Simulation summary

GGA-PBE gives ZrSiO4 (space group F-43m) (on the lattice of GeSiO4) a calculated minimum vertical band gap of 5.110 eV.

PBE+D3(BJ) predicts that CuAu-ordered Ga2AsSb (space group P-4m2) (on the lattice of Ga2PSb) (remark: doubtful: so small a gap may close between the k-points) has a calculated band gap of 0.1 eV. In experiments on unstrained GaAs0.5Sb0.5 (alloy, F-43m), the band gap is 0.81 eV.

r²SCAN predicts that Sn2AuPd2Cu (space group P-3m1, No. 164) has a DOS near EF (about ±0.2 eV) of 0.251 states/eV per atom.

GGA-PBEsol predicts that AgH (space group P63mc, No. 186) has an atomic volume of 11 A^3/atom.

MACE-MPA-0+D3(BJ) (machine-learned potential) predicts that Zn2CdMgO4 (space group Amm2, No. 38) (+1.2% biaxial strain in the (001) plane) has a strain energy per atom of 1.883 meV per atom and a mean in-plane stress σ∥ (positive = tensile) of 1.826 GPa.

RPBE predicts that HfZrTi2O8 (space group Pmm2) has a calculated minimum vertical band gap of 2.280 eV.

r²SCAN gives PdCuNa4F8 (space group P-1, No. 2) (remark: doubtful) a calculated band gap of 1.2 eV.

GGA-PBE gives Sn5Co6Y3 (space group Immm, No. 71) a largest local spin magnetic moment μ_spin of 1.370 μB.